DFT results

180-degree domain wall lying in (010) in ferroelectric Pca21 ZrO₂, with the tetragonal pattern kept and the polar layers shifted by half a cell, strained across the polar axis by 0% along a and -1.5% along b by r2SCAN (remark: not checked against measurements) → E_DW 293.8 mJ/m², barrier for the whole wall to move one step, with oxygen staying in its cation tetrahedron 58.2 mJ/m², polarization discontinuity across the wall, O retained in its cation tetrahedron 109.1 μC/cm²
180° ferroelectric domain wall on (100) in tetragonal BaTiO₃, at -2% biaxial strain across the polar axis by LDA on r2SCAN+rVV10 geometries (remark: not checked against measurements) → E_DW 24 mJ/m²
wurtzite MgTe, 180° domain wall, (112̄0) wall plane, the armchair inversion boundary, at +3% biaxial strain across the polar axis by HSE06 on r2SCAN+rVV10 geometries (remark: not checked against measurements) → E_DW 55 mJ/m², activation energy per unit area for moving the entire domain wall one step 65.0 mJ/m²
180-degree domain wall lying in (110) in ferroelectric Pca21 Hf₀.₅Zr₀.₅O₂, with the tetragonal pattern kept and the polar layers shifted by half a cell, cations ordered in planes that alternate along c by r2SCAN+rVV10 (remark: not checked against measurements) → E_DW 395.7 mJ/m², barrier for the whole wall to move one step, with oxygen staying in its cation tetrahedron 27.7 mJ/m², threshold field E_th for barrierless rigid DW displacement at 0 K, O ions remaining in their cation tetrahedra 1.6 MV/cm, polarization discontinuity across the wall, O retained in its cation tetrahedron 107.8 μC/cm², excess thickness due to the domain wall 8 pm
wurtzite AlP, 180° domain wall, (101̄0) wall plane, the zigzag inversion boundary IDB* by r2SCAN+rVV10 (remark: not checked against measurements) → E_DW 212.6 mJ/m², activation energy per unit area for moving the entire domain wall one step 453.0 mJ/m², electric field that suppresses the barrier to collective motion of the entire domain wall at 0 K 32 MV/cm, ΔP (across the wall) 184.6 μC/cm²
180° (101̄0) wall in R3c-structured LiNbO₃, the X wall, at +3% biaxial strain across the polar axis by r2SCAN (remark: not checked against measurements) → E_DW 187.3 mJ/m², activation energy per unit area for moving the entire domain wall one step 19.4 mJ/m², ΔP (across the wall) 158.5 μC/cm²
the 180° domain wall on (110) in tetragonal PbTiO3, at +1% biaxial strain across the polar axis by PBEsol (remark: not checked against measurements) → E_DW 156 mJ/m², activation energy per unit area for moving the entire domain wall one step 70.4 mJ/m², ΔP (across the wall) 183.4 μC/cm²
the 180° domain wall on (31-40) in wurtzite GaN, an IDB* with a kink every 3½ cells, whose step moves those kinks, at -2% biaxial strain across the polar axis by r2SCAN+rVV10 (remark: not checked against measurements) → E_DW 428.5 mJ/m², activation energy per unit area for moving the entire domain wall one step 181.9 mJ/m², electric field that suppresses the barrier to collective motion of the entire domain wall at 0 K 30 MV/cm, ΔP (across the wall) 285.3 μC/cm²